Computed values

Task: estimate the RPBE result for Sc diffusion within the Σ5 symmetric tilt grain boundary with (310) boundary plane and [001] tilt axis in fcc Rh (remark: the same calculation in r2SCAN missed its lab check; may depend on the cell's width).
Answer: total activation energy for diffusion along [001] 1.97 eV, total activation energy for diffusion along [1-30] 2.24 eV, minimum activation energy over directions, referenced to bulk diffusion -1.27 eV and activation energy in the easiest direction minus the bulk value, plus the segregation energy -2.04 eV

Task: estimate the r2SCAN meta-GGA result for titanium diffusion along the Σ11 (113)[1-10] symmetric tilt grain boundary in face-centered cubic iridium (remark: this method missed its lab check).
Answer: total activation energy for diffusion along [1-10] 2.67 eV, total activation energy for diffusion along [33-2] 3.78 eV, minimum activation energy over directions, referenced to bulk diffusion -1.76 eV and activation energy in the easiest direction minus the bulk value, plus the segregation energy -1.75 eV